Compound	Symmetry	System	Theory	Surface energy [J m⁻²]
AgGaOS	P21/c	(100) surface	r²SCAN	0.26